Simulation summary

According to rev-vdW-DF2, nickel–CH₃CH(CH₃)NC(CH₂)NCH(CH₃)CH₃ fragment on the Si-terminated NiSi₂(111) surface has a d(Ni_ads–Si_surf), shortest of 2.28 angstrom, a shortest nickel-nickel bond from adsorbate to surface of 2.62 angstrom, a d(C_ads–Si_surf), shortest of 2.04 angstrom, a d(N_ads–Si_surf), shortest of 1.77 angstrom, a length of the longest C-C bond within the adsorbed species of 1.53 angstrom and a longest C-N bond length in the adsorbate of 1.49 angstrom.

According to rev-vdW-DF2, Ni(CH3CH(CH3)NC(CH3)NC(CH3)CH3)(iPr-amd) adsorbed on Ni-terminated δ-Ni2Si(100) (axes b < a < c) (iPr-amd: N,N'-diisopropylacetamidinate) (remark: some starts fell apart, so it may be short-lived) has a d(Ni_ads–Si_surf), shortest of 2.30 angstrom, a shortest nickel-nickel bond from adsorbate to surface of 2.59 angstrom, a d(C_ads–Ni_surf), shortest of 2.01 angstrom, a d(N_ads–Ni_surf), shortest of 1.93 angstrom, a length of the longest C-C bond within the adsorbed species of 1.54 angstrom and a longest Ni-N bond length in the adsorbate of 2.26 angstrom.